Simulation summary

h-tungstic oxide in P6/mmm; PBEsol; energy relative to the Im3̄ phase: -0.96 meV atom⁻¹